Calculated properties

| Compound | Symmetry | System | Functional | Result |
|---|---|---|---|---|
| monoclinic Y5NbMo2O16 | P2/c, #13 | - | r²SCAN | ΔE_f -3.24 eV atom⁻¹ |
| hexagonal Li2Cu5S5 | P63/mmc, #194 | - | r²SCAN | transparency bandwidth above the lowest plasmon energy 0.09 eV; energy width of the hyperbolic regime 0.44 eV; C* (CIE L*C*h) 14; CIE L* 44; redness (a*) 11; b* (yellowness/blueness) 9 |
| monoclinic CsHg2NbMo2Te2Se4 | Cm, #8 | carriers: holes, per-atom: 0.1 | r²SCAN | r2SCAN T_c for p-type doping of 0.1 holes per atom 8.4 K; r2SCAN-based critical temperature for superconductivity in anisotropic theory under p-type doping of 0.1 holes per atom 8.8 K; EPC constant λ at a p-type doping level of 0.1 holes/atom (r2SCAN) 0.91; logarithmic average phonon frequency ω_log at 0.1 holes per atom in r2SCAN 12.4 meV |
| trigonal WB2S4 | P3m1, #156 | - | r²SCAN+rVV10 | bulk elastic modulus 59 GPa |
| hexagonal Ca4BiO3 | P63/mmc, #194 | - | r²SCAN | ΔR between polarizations at 633 nm 34 points |
| monoclinic Lu2MgTiO6 | P21/c, #14 | - | r²SCAN | density 7.87 g/cm3; decomposition energy ΔE_d (compound minus competing phases) -4 meV per atom; cohesive energy of the solid 6.77 eV atom⁻¹ |
| orthorhombic Mg6NbO8 | Cmmm, #65 | - | r²SCAN | density 3.95 g/cm3; decomposition energy ΔE_d (compound minus competing phases) 54 meV per atom; cohesive energy of the solid 5.53 eV atom⁻¹ |
| monoclinic In8Pb2Bi | C2/m, #12 | - | r²SCAN | density 8.29 g/cm3; cohesive energy of the solid 2.44 eV atom⁻¹; DOS(E_F) 0.47 per eV per atom |
| monoclinic AuGeSiP3 (010) | Cc, #9 | - | r²SCAN+rVV10 | IP 4.94 eV |
| Cs4ZnP2 | R-3m | - | HSE | calculated E_g (direct) 1.75 eV; calculated E_g (with SOC) 1.43 eV; density 3.58 g/cm3; decomposition energy ΔE_d (compound minus competing phases) -86 meV per atom |
| (SF3)(BF4) | R3m | - | a learned potential, harmonic, on a structure that the potential relaxed and DFT didn't | lowest Γ-point optical phonon frequency from a machine-learned potential (negative if imaginary) 18 cm^-1; ML-potential frequency of the top Gamma-point phonon excluding the LO shift 1146 cm^-1; lowest phonon frequency at cell-doubling wavevectors from a machine-learning potential (negative if imaginary) 22 cm^-1; wavenumber of the largest imaginary mode from a machine-learned force field (written as negative, 0 if absent) 0 cm^-1; upper limit of the phonon spectrum predicted by an ML potential 1208 cm^-1; mean phonon frequency ⟨ω⟩ (MLIP) 438 cm^-1 |
| trigonal Zr4InB7 | P-3m1, #164 | - | GGA-PBEsol | volume per atom 11.6 Å^3/atom |
| Pb4La4Ti7O24 | P3 | (10-10) surface | r²SCAN | surface energy σ 1.07 J/m^2 |
| orthorhombic BaCaZnTe3 | Pnma, #62 | - | Meep, on r²SCAN with the gap of HSE06 | metalens zone efficiency at 532 nm 77 % |
| tetragonal Ag2HgZn2 | P4/mbm, #127 | - | r²SCAN+rVV10 | ΔE_f 0.03 eV atom⁻¹ |
| Ba4BiNSe | I4mm | (001) surface | r²SCAN | surface energy σ 0.28 J/m^2 |
| half-Heusler LuPdSb | F-43m | - | HSE | calculated E_gap 0.38 eV |
| Mg4Cu3ZnGe4 | P-43m | - | r²SCAN+rVV10 | shear modulus of elasticity 40 GPa; Young's modulus 104 GPa |
| RbNa2Sc(PO4)2 | P-3m1 | - | r²SCAN, of the electrons alone, at long wavelengths | birefringence Δn 0.021; refractive index 1.667 |
| Mg2VO3 | Immm | - | PBEsol with ACBN0's U's | average ACBN0 Hubbard U on the p orbitals of the most electronegative anion 9.6 eV |
| Ge2Br | P-3m1 | - | rev-vdW-DF2 | ΔE_f -0.23 eV atom⁻¹ |
| orthorhombic IrB2 | Pmmn, #59 | - | HSE | net magnetization 0.00 μB/atom |
| tetragonal Cd5OS4 (118) | I-4m2, #119 | - | r²SCAN | surface energy σ 0.60 J/m^2 |
| hexagonal YCl2 | P63/mmc, #194 | - | GGA-PBEsol | density 3.36 g/cm3; decomposition energy ΔE_d (compound minus competing phases) 51 meV per atom; DOS(E_F) 0.36 per eV per atom |
| orthorhombic Nb2N3 | Pnma, #62 | - | r²SCAN | density 7.57 g/cm3; decomposition energy ΔE_d (compound minus competing phases) 12 meV per atom; cohesive energy of the solid 6.56 eV atom⁻¹; DOS(E_F) 0.24 per eV per atom |
| monoclinic Cu2CdSiTe2S2 | C2, #5 | - | r²SCAN | volume per atom 23.2 Å^3/atom |
| orthorhombic PrIr2Si2 (001) | Pnma, #62 | - | r²SCAN | surface energy σ 1.47 J/m^2 |
| cubic Zr7Fe22 | Fm-3m, #225 | - | r²SCAN | net magnetization 1.59 μB/atom |
| monoclinic CsAgSiTe3 | C2/m, #12 | - | r²SCAN+rVV10 | net magnetization 0.00 μB/atom |
| CrB-type ScSi | - | - | r²SCAN | ΔE_f -0.87 eV atom⁻¹ |
| monoclinic KMgAlAs2 | P2/m, #10 | temperature: 300 | Boltzmann equation in the hybrid HSE06 | HSE06-BTE ⟨κ_l⟩ at 300 K 4.34 W/(m·K); LTC in the most thermally resistive direction at 300 K from the phonon Boltzmann equation at the HSE06 level 1.79 W/(m·K); ratio of κ_L along the most conductive direction to that along the least conductive at 300 K (Boltzmann transport, HSE06) 3.61; mean frequency-normalised phonon linewidth at 300 K from HSE06 Boltzmann transport 1.15 %; ratio of coherences' conductivity κ_C to total lattice thermal conductivity at 300 K (Boltzmann equation, HSE06) 2.87 % |
| AgIn5 | P4/mmm | (103) surface | r²SCAN | electron work function 4.00 eV |